r2SCAN on HSE06 geometries run on cubic GaP, defect pair of interstitial hydrogen and cadmium on the gallium site, charge -1, spin 1/2, about C3v symmetry, nucleus: Cd with 4 P at 2.50 to 2.68 Å, part of the defect, 4.18 Å from the atom with the most spin (remark: this charge is never the stable one; the isotropic part lacks core polarization) finished: Fermi contact coupling constant of ¹¹¹Cd = -1161 MHz, axial hyperfine parameter b of ¹¹¹Cd (defined by A∥ = a + 2b) = -54.4 MHz
r2SCAN on HSE06 geometries run on alpha-quartz SiO2 (space group P3221), Cd on Si's site, charge +2, spin 2, about C2 symmetry, nucleus: Cd with 4 O at 2.12 to 2.13 Å, part of the defect, 2.12 Å from the atom with the most spin (remark: a lower, rearranged state exists; the ground state is unsure; the isotropic part lacks core polarization) finished: Fermi contact coupling constant of ¹¹¹Cd = 116 MHz, axial hyperfine parameter b of ¹¹¹Cd (defined by A∥ = a + 2b) = 3.69 MHz
HSE06 run on 4H-SiC, cadmium on the silicon site, 4H polytype, charge +1, spin 3/2, on the hexagonal site of Si, about C3v symmetry, nucleus: Cd with 4 C at 2.17 to 2.18 Å, part of the defect, 2.17 Å from the atom with the most spin (remark: the isotropic part lacks core polarization) finished: Fermi contact coupling constant of ¹¹¹Cd = 369 MHz, axial hyperfine parameter b of ¹¹¹Cd (defined by A∥ = a + 2b) = -0.66 MHz